{"formula": "LiCoSc₂", "sg": "Fm3̄m, no. 225", "xc": "WC", "density of states within about 0.2 eV of the Fermi level [states/eV per atom]": 0.657, "mean Fermi velocity [10⁵ m/s]": 3.776, "shear modulus (Hill average) [GPa]": 28.77, "Young's modulus (Hill average) [GPa]": 77.19, "elastic constant C11 [GPa]": 142.1, "elastic constant C12 [GPa]": 50.77}
{"formula": "CsCl-type RuSi", "case": "-3% uniaxial strain along [001]", "xc": "RPBE", "remark": "doubtful", "density of states within about 0.2 eV of the Fermi level [states/eV per atom]": 0.132}
{"formula": "IrNiSi₂", "sg": "Pmn2₁, no. 31", "xc": "DFT (PBE)", "density of states within about 0.2 eV of the Fermi level [states/eV per atom]": 0.181}
{"formula": "TiNbCN", "sg": "P4/mmm, no. 123", "xc": "DFT (PBEsol)", "density of states within about 0.2 eV of the Fermi level [states/eV per atom]": 0.376, "mean Fermi velocity [10⁵ m/s]": 7.274}
{"formula": "Pb₄Sb₂O", "sg": "I4/mmm, no. 139", "xc": "r2SCAN+rVV10", "remark": "doubtful", "density of states within about 0.2 eV of the Fermi level [states/eV per atom]": 0.087}
{"formula": "BaFe₂P₂I₂", "sg": "C2/m, no. 12", "case": "on the lattice of BaFe2P2Br2", "xc": "PBEsol+U", "density of states within about 0.2 eV of the Fermi level [states/eV per atom]": 0.285, "spin polarisation near the Fermi level [%]": 39.08, "largest spin moment on one atom [μB]": 2.305}
{"formula": "CoNi₂Cu", "sg": "R3m, no. 160", "case": "+2.4% uniaxial strain along [11-20]", "xc": "DFT (PBEsol)", "density of states within about 0.2 eV of the Fermi level [states/eV per atom]": 1.112, "mean Fermi velocity [10⁵ m/s]": 2.786, "spin polarisation near the Fermi level [%]": -67.20, "largest spin moment on one atom [μB]": 1.652}
{"formula": "LiNbS₃", "sg": "R3̄c, no. 167", "case": "at 16 GPa", "xc": "DFT (PBE)", "remark": "doubtful", "density of states within about 0.2 eV of the Fermi level [states/eV per atom]": 0.111}
{"formula": "MoRu₂Ir₂Al₄", "sg": "P3m1, no. 156", "xc": "SCAN", "density of states within about 0.2 eV of the Fermi level [states/eV per atom]": 0.703}
{"formula": "sc As", "xc": "DFT (PBEsol)", "remark": "doubtful", "density of states within about 0.2 eV of the Fermi level [states/eV per atom]": 0.401}
{"formula": "Nb2NAsO", "sg": "P2/m", "case": "at 6 GPa", "xc": "DFT (PBEsol)", "density of states within about 0.2 eV of the Fermi level [states/eV per atom]": 0.490}
{"formula": "TiNbGe2Si2", "sg": "F222", "xc": "DFT (PBE)", "density of states within about 0.2 eV of the Fermi level [states/eV per atom]": 0.276}
{"formula": "W₂MoN₃", "sg": "Amm2, no. 38", "case": "-1% biaxial strain in the (001) plane", "xc": "r2SCAN meta-GGA", "density of states within about 0.2 eV of the Fermi level [states/eV per atom]": 0.491, "mean in-plane stress, positive in tension [GPa]": -8.451}
{"formula": "AgCoAl₂", "sg": "R3m, no. 160", "xc": "DFT (PBE)", "density of states within about 0.2 eV of the Fermi level [states/eV per atom]": 0.738, "mean Fermi velocity [10⁵ m/s]": 3.490, "spin polarisation near the Fermi level [%]": -45.97, "largest spin moment on one atom [μB]": 1.115}
{"formula": "Ga₃AlN₃P", "sg": "P3m1, no. 156", "xc": "DFT (PBEsol)", "density of states within about 0.2 eV of the Fermi level [states/eV per atom]": 0.060}
{"formula": "WAs", "sg": "I4₁md, no. 109", "case": "on the lattice of TaAs", "xc": "DFT-LDA", "density of states within about 0.2 eV of the Fermi level [states/eV per atom]": 0.679, "mean Fermi velocity [10⁵ m/s]": 3.878}